Simulation summary

r²SCAN+rVV10 run on a shorted capacitor of wurtzite AlN (0001) between O-ended IrO2(100) electrodes, 8 cation planes thick, rutile IrO2 strained to fit the film, single domain, at the interface that the polarization points away from (remark: not checked against measurements; an electrode reconstructed; an interface reacted) finished: areal density of contacts from the film's N to the electrode's Ir = 10.8 per nm², shortest length of contacts from the film's N to the electrode's Ir = 1.83 Å, mean length of contacts from the film's N to the electrode's Ir = 2.03 Å, areal density of contacts from the film's Al to the electrode's Ir = 8.4 per nm², shortest length of contacts from the film's Al to the electrode's Ir = 2.74 Å, mean length of contacts from the film's Al to the electrode's Ir = 3.00 Å
ωB97M-V//ωB97X-D3(BJ) run on gas-phase dissociation GeEt2Cl2⁻ → GeEtCl2⁻ + C2H5 (remark: not checked against measurements) finished: dissociation energy at 0 K = 1.00 eV
RPBE//rev-vdW-DF2 run on an adlayer of atomic P on Si-terminated hexagonal MoSi2(10-11), 1.07 nm² cell (remark: not checked against measurements; at best metastable in rev-vdW-DF2) finished: mean formation energy per adsorbate (16.9 per nm², against PH3(g) and H2(g)) = 0.11 eV
rev-vdW-DF2 run on interstitial P in the subsurface of Al/Ir-terminated IrAl(110), 2.0 P/nm², most stable site at a depth of 2.15–4.3 Å (remark: a whole plane shifted sideways, so it may depend on the slab's size; metastable, as a structure with a displaced host atom lies lower) finished: largest displacement of a host atom = 0.77 Å, strain energy of the host lattice = 4.72 eV
r²SCAN+rVV10 run on lutetium-doped AlN, hexagonal BN-like polymorph with planarity enforced, 8.33% cation-site doping, wz (0001) in-plane lattice, ε∥ = -2%, 1 SQS, Al44Lu4N48 finished: volume per cation site = 19.08 Å³, c/a ratio = 1.488, mean in-plane stress (positive if tensile) = -47.2 GPa
r²SCAN + one-dimensional multiphonon theory with HSE06 coupling run on m-HfO2, bismuth substituting for hafnium, M_tot = 0 μ_B at q = +1, M_tot = 1 μ_B at q = 0 (remark: one charge is never the lowest (negative U); the host also self-traps holes; other routes probably dominate; depends on where the coupling is taken; such values missed their lab check badly, and real capture can be far faster) finished: direct multiphonon capture cross-section at 300 K (hole capture at charge 0) = 1.6e-17 cm²
DFT-HSE06 run on 3C-SiC [F-43m, No. 216], oxygen substituting for carbon neighboring a silicon vacancy, 3C polytype, charge 0, spin 1, about C3v symmetry, nucleus: C with 3 Si at 1.83 Å, with the most spin, mean of 3 alike finished: principal ¹³C hyperfine value (smallest in size) = 45.4 MHz, principal ¹³C hyperfine value (middle in size) = 46.1 MHz, principal ¹³C hyperfine value (largest in size) = 115 MHz, core-polarization part of the isotropic ¹³C hyperfine coupling = -26.4 MHz
transition-state theory on optB88-vdW//r²SCAN+rVV10 run on pristine Cu(111), reaction [C6H6N]* + TaCl5 → Cl* + [C6H6N]TaCl4 at a full inhibitor layer of aniline (bound by aniline → C6H6N* + ½ H2; 5.4 per nm²), 10 Pa gas pressure, 1.48 nm² cell (remark: not checked against measurements; a lower path may exist; an inhibitor lifts off the surface, over an unknown barrier; from a constrained structure, not a true saddle; the top may be a constrained point on the way into the layer; with estimated vibrations) finished: log10 of the rate constant of the reaction from the adsorbed state in s⁻¹ (400 °C) = -35.2
HSE06 on r²SCAN geometries run on amorphous In-Ga-Zn oxide (In:Ga:Zn = 1:1:4), In atom (neighbours O at 2.13, 2.22, 2.22 and 2.25 Å; H at 1.95 Å; nearest metal Zn at 3.15 Å; 1.95 Å from the defect) at an O vacancy holding one H (charge 0; as H on metal; the missing O was bonded to 2 In and 2 Zn; nearest metals In at 1.9 Å, In at 2.2 Å, Zn at 2.3 Å, Zn at 2.5 Å and In at 3.5 Å) (remark: not checked against measurements; a learned potential made the glass; it may ionize in a larger cell; this method's Ga and In couplings were 30 to 70% too small in two measured radicals; the isotropic part lacks core polarization; this form is never the stable one in HSE06) finished: isotropic ¹¹⁵In hyperfine coupling = 1090 MHz, principal ¹¹⁵In hyperfine value (smallest in size) = 1035 MHz, principal ¹¹⁵In hyperfine value (middle in size) = 1037 MHz, principal ¹¹⁵In hyperfine value (largest in size) = 1198 MHz
rev-vdW-DF2 run on Co(0001) with adsorbed CH3N(C)CH2CNCH2 finished: shortest bond from adsorbate C to surface Co = 1.81 Å, shortest bond from adsorbate N to surface Co = 1.88 Å, longest C-N bond length within the adsorbate = 1.46 Å, C-C bond length within the adsorbate = 1.51 Å
r²SCAN+rVV10 run on atomic N adsorbed on hydroxylated bixbyite Y2O3(111), with 3.1 bridging OH per nm², 0.52/nm² coverage (remark: not checked against measurements; a bond of the surface opens) finished: adsorption energy (negative if bound) = -1.97 eV, adsorption energy (against half a free N2 molecule) = 2.82 eV
B2GP-PLYP-D3(BJ)//ωB97X-D3(BJ) run on gaseous AsEt3, name: triethylarsine finished: vertical ionization energy = 8.28 eV, adiabatic ionization energy = 7.60 eV
RPBE//r²SCAN+rVV10 run on amorphous SiO2 surface with an OH density of 4.1 nm⁻², etch step (*O)SiF3 + HF(g) + H2O(g) → *OH + H2O(g) + SiF4(g) (HF breaking the last Si-O back bond, with H2O as the proton's relay; once the site has reacted with 1 HF), Si site with initial d(Si–F) = 1.56, 1.57, 1.57 Å and d(Si–O) = 1.59 Å, 1.45 nm² supercell (remark: r2SCAN+rVV10 missed its lab check on barriers; a barrierless path may exist; one patch of a glass that a learned potential made; one site of one small amorphous model; the surface is metastable, as it has a lower form) finished: activation barrier (from the adsorbed state) = 0.88 eV, transition-state energy (relative to the separated reactants) = 0.11 eV, reverse barrier (from an intermediate) = 0.31 eV, overall barrier (largest rise from any state to a later one, desorption included) = 0.88 eV
scalar-relativistic PBE0 run on pair of neutral C and Pd atoms in vacuum, lowest-lying state found, central collision (b = 0), energy in the centre-of-mass frame (remark: not checked against measurements) finished: distance of closest approach (at 1 eV) = 1.329 Å, distance of closest approach (at 3 eV) = 1.273 Å, distance of closest approach (at 10 eV) = 1.155 Å, distance of closest approach (at 30 eV) = 0.996 Å, distance of closest approach (at 100 eV) = 0.797 Å, distance of closest approach (at 300 eV) = 0.614 Å
RPBE ΔSCF on r²SCAN+rVV10 geometries run on bare Pnma-NiSi(010) (shortest cell edge along b), F atom (bonded to Si of the surface) of reacted MoF6 (split into F4Mo (on Ni and Si) and 2 × F (on Si)), adsorption density 0.89 nm⁻² (remark: not checked against measurements; the thin slab distorts; the surface is metastable, as it has a lower form; other products may be lower) finished: core-level F 1s binding-energy shift (relative to F bonded to Mo in gaseous MoF6, after adding the adsorbate-free surface's work function) = -3.38 eV
harmonic transition-state theory on r²SCAN+rVV10//rev-vdW-DF2 run on the reaction Si(CH3)(OH)* → CH3* + SiOH* on W(110) (remark: the same calculation in rev-vdW-DF2 missed its lab check on barriers) finished: log10 of the forward rate constant in s⁻¹ (200 °C) = 7.6, log10 of the forward rate constant in s⁻¹ (300 °C) = 8.6, log10 of the forward rate constant in s⁻¹ (400 °C) = 9.3, log10 of the backward rate constant in s⁻¹ (300 °C, per site at unit coverages) = 1.4
optB88-vdW//PBE0-D3(BJ) run on gas-phase reaction C2H6 → 2 CH3 finished: reaction enthalpy at 298 K = 366.0 kJ/mol
r²SCAN+rVV10 run on Si(110) slab with a single H atom adsorbed on every top-layer atom, gain peak (mostly the Si-H stretch of SiH bonded to three Si; the higher in wavenumber of 2 such) in the infrared difference spectrum (after less before, reacting groups only, field normal to the surface, 20 cm-1 line width) of the step Si-H* + SiMe3(NMe2) → Si-SiMe3* + HNMe2, slab model with a cell area of 1.3 nm² (remark: the product may have lower forms) finished: harmonic wavenumber = 2220 cm-1
r²SCAN+rVV10 on rescaled r²SCAN geometries run on Mo [Im-3m, No. 229], interstitial sulfur, energetically preferred site, S with 6 neighboring Mo, referenced to S2 gas (remark: not checked against measurements) finished: solution energy (without zero-point energy) = 3.25 eV, solution energy (with zero-point energy from r2SCAN) = 3.31 eV
optB88-vdW//rev-vdW-DF2 run on an adlayer of EtCp on Rh(211), 1.07 nm² cell (remark: not checked against measurements) finished: mean formation energy per adsorbate (0.9 per nm², against CH4(g) and H2(g)) = 4.45 eV, mean formation energy per adsorbate (1.9 per nm², against CH4(g) and H2(g)) = 4.49 eV, mean formation energy per adsorbate (2.8 per nm², against CH4(g) and H2(g)) = 4.81 eV, mean formation energy per adsorbate (3.7 per nm², against CH4(g) and H2(g)) = 5.44 eV
RPBE//rev-vdW-DF2 run on splitting of Al(C2H5)F2* into AlF2* + C2H5* on the mixed aluminum/cobalt-terminated CoAl(110) surface (remark: this method puts whole depositions too far uphill) finished: reaction energy (each species adsorbed separately) = 0.02 eV
DD-PBE0 on HSE06 geometries run on sinoite (Si2N2O), phosphorus substituting for silicon, charge 0, spin 1/2, about C1 symmetry, nucleus: Si with 1 O at 1.63 Å and 3 N at 1.71 to 1.72 Å, 2.98 Å from the atom with the most spin (remark: this charge is never the stable one; the isotropic part lacks core polarization) finished: isotropic ²⁹Si hyperfine coupling a = 6.63 MHz, axial ²⁹Si hyperfine coupling b (A∥ = a + 2b) = -1.51 MHz
r²SCAN+rVV10 run on polar orthorhombic (Pca21) Hf0.5Zr0.5O2 with Ca on 6.25% of the cation sites and W on 6.25% of the cation sites, zero external stress, one Hf14Zr14Ca2W2O64 SQS supercell, one domain, index 1 for the long axis and 3 for the polar axis, pointing along P relative to fluorite (remark: not checked against measurements) finished: elastic constant C11 = 349 GPa, elastic constant C22 = 376 GPa, elastic constant C33 = 366 GPa, elastic constant C23 = 123 GPa, elastic constant C13 = 104 GPa, elastic constant C12 = 134 GPa
ωB97X-D3(BJ) run on product complex of the gas-phase silylation Ta((CH3)3CN)(N(CH3)2)3 + SiH4 → Ta((CH3)3CN)(N(CH3)2)2(SiH3) + HN(CH3)2, in the singlet electronic state finished: entropy at 298 K and 1 bar relative to the separated reactants = -140.7 J/(mol K), total Hirshfeld charge on the first reactant's atoms = 0.13 e
rev-vdW-DF2 run on interstitial boron just below the aluminum-terminated (001) surface of θ-phase CuAl2, 1.4 B/nm², most stable site at a depth of 2.15–4.3 Å (remark: this method missed its lab check on pure metals) finished: absorption energy (B taken from gaseous BH3 minus 3/2 H2, negative if exothermic) = 0.04 eV, energy relative to B on the surface = 0.19 eV
r²SCAN+rVV10//rev-vdW-DF2 run on the reaction Ta((CH3)3CN)* → Ta* + (CH3)3CN* on Al-terminated Al3Ta(110) (remark: the same calculation in rev-vdW-DF2 missed its lab check; the saddle has no imaginary mode on a rigid slab; a much lower path may exist; an earlier saddle may be higher) finished: activation barrier from the adsorbed reactant = 1.48 eV
rev-vdW-DF2//r²SCAN+rVV10 run on pristine Ru(0001), reaction RuO4 → RuO3* + O* at a full inhibitor layer of pyridine (bound by pyridine → pyridine*; 2.5 per nm²), 1.57 nm² periodic slab model (remark: not checked against measurements; other bonds change too) finished: reaction energy (from the separated reactants to the adsorbed products) = -2.82 eV
r²SCAN with semicore states run on amorphous In-Zn oxide (In:Zn = 1:3), Zn atom (bonded to 4 O at 1.91 to 2.06 Å) (the lower in coupling of 2 such), defect-free, quenched sample 4 (remark: such values missed their lab check; a learned potential made the glass) finished: quadrupole coupling C_Q of ⁶⁷Zn = -16.6 MHz
HSE06 on r²SCAN geometries run on GaSb [F-43m, No. 216], intrinsic stacking fault on (111), compressed by 3% perpendicular to the plane, with the work term for that constant stress included (remark: not checked against measurements) finished: fault energy = 56.7 mJ/m²
PBEsol + Boltzmann transport with a constant mean free path run on CaGa2 [P63/mmc, No. 194], geometry optimized at the r²SCAN level (remark: the same calculation in r2SCAN missed its lab check; the mean Hall coefficient's sign depends on the scattering that is assumed) finished: ordinary weak-field Hall coefficient at 295 K (negative if electron-like) (field along a) = -5.22 ×10⁻¹⁰ m³/C, ordinary weak-field Hall coefficient at 295 K (negative if electron-like) (field along c) = -16.3 ×10⁻¹⁰ m³/C, ordinary weak-field Hall coefficient at 295 K (negative if electron-like) (averaged over directions) = -8.90 ×10⁻¹⁰ m³/C
binary-encounter-Bethe (BEB) theory on Hartree-Fock orbitals with an ωB97M-V threshold run on gaseous Zr(OEt), name: ethoxozirconium (remark: not checked against measurements; Hartree-Fock's electronic state may differ from DFT's) finished: electron-impact ionization rate coefficient (Maxwellian electrons, kT = 2 eV) = 2.9e-15 m³/s, electron-impact ionization rate coefficient (Maxwellian electrons, kT = 3 eV) = 1.1e-14 m³/s, electron-impact ionization rate coefficient (Maxwellian electrons, kT = 5 eV) = 3.9e-14 m³/s, electron-impact ionization rate coefficient (Maxwellian electrons, kT = 10 eV) = 1.3e-13 m³/s
transition-state theory on PBEsol with r²SCAN+rVV10's prefactor run on single Cu adatom on monolayer MoS2 under 1.5% of biaxial tension (remark: the same calculation in r2SCAN+rVV10 missed its lab check on barriers) finished: rate per path of hopping in the easiest direction (25 °C) = 6.6e+06 s⁻¹, rate per path of hopping in the easiest direction (100 °C) = 9.7e+07 s⁻¹, rate per path of hopping in the easiest direction (250 °C) = 2.1e+09 s⁻¹, rate per path of hopping in the easiest direction (400 °C) = 1.2e+10 s⁻¹